DFT results

As2BrIZn4 [I-4], -0.8% (100) biaxial strain; HSE06; theoretical smallest direct gap 2.206 eV
AuGaS2 [R-3m]; r²SCAN; theoretical smallest direct gap 1.792 eV
indium orthotantalate (InTaO4) [Cmmm], +4.5% (001) biaxial strain; r²SCAN; theoretical smallest direct gap 2.668 eV
AuCsSe [Cmcm]; HSE06@PBE; theoretical smallest direct gap 2.790 eV